With DFT-LDA, we obtain for AgCr₂Ni [P4/mmm] a volume of 12.1 Å³/atom.